Ta5Nb3C8 (P4/mmm), neutral C vacancy (site 4 of 4), 32-atom cell by HSE06 → electronic DOS in a window of about ±0.4 eV centered on the Fermi energy 0.299 states/eV per atom
hexagonal HfCuSn (P63mc, No. 186), Ti_Hf defect, 1 out of 12 by r2SCAN → electronic DOS in a window of about ±0.4 eV centered on the Fermi energy 0.367 states/eV per atom
Pd5Cu3 (Cmmm), neutral Pd vacancy (site 3 of 3), 32-atom cell by r²SCAN+D3(BJ) → electronic DOS in a window of about ±0.4 eV centered on the Fermi energy 0.835 states/eV per atom
MgSc3Ru2 (P4/mmm), Ag substituting for Mg, 11.1% Ag by OFR2 → electronic DOS in a window of about ±0.4 eV centered on the Fermi energy 0.600 states/eV per atom